Task: estimate the HSE result for the Ga–Si complex (Ga_{Si}–Si_{C}) in 4H-SiC (4H polytype, charge 0, spin 1/2, on the hexagonal site of Si and the quasi-cubic site of C, about Cs symmetry, nucleus: C with 4 Si at 1.87 to 1.90 Å, 3.11 Å from the atom with the most spin, mean of 2 alike).
Answer: isotropic ¹³C hyperfine coupling a 10.2 MHz, axial ¹³C hyperfine coupling b (A∥ = a + 2b) 5.12 MHz, net spin on the atom (in its Voronoi cell) 0.046 electrons, net s spin on the atom (in its PAW sphere) 0.003 electrons and net p spin on the atom (in its PAW sphere) 0.027 electrons

Q: What does HSE give for Be on C's site next to N on C's site in C [Fd-3m] (charge 0, spin 1/2, about Cs symmetry, nucleus: C with 3 C at 1.50 to 1.53 Å and 1 Be at 1.64 Å, 2.7 Å from the atom with the most spin, mean of 2 alike)?
A: The isotropic ¹³C hyperfine coupling a is 20.2 MHz, the axial ¹³C hyperfine coupling b (A∥ = a + 2b) is 8.77 MHz, the net spin on the atom (in its Voronoi cell) is 0.065 electrons, the net s spin on the atom (in its PAW sphere) is 0.004 electrons and the net p spin on the atom (in its PAW sphere) is 0.044 electrons.